Sr2SnO2S2 (No. 12) was studied in HSE06, where its ΔEf equals -1.99 eV/atom. A (101) slab of Sc-Co compound Sc4Co (No. 87) (5.9 Å film) was studied in LDA, where its DOS within ~0.2 eV of EF equals 1.590 states/eV per atom. Within PBEsol, Na_Mn in hexagonal Mn3Ge (1 in 18) is found to have a ΔE_sub of 2.96 eV. TaCo2P2 (P-3m1) was studied in PBEsol+DMFT, where its largest screened d-shell local moment in the paramagnetic phase equals 0.108 μB and its largest instantaneous d-electron local moment equals 1.356 μB.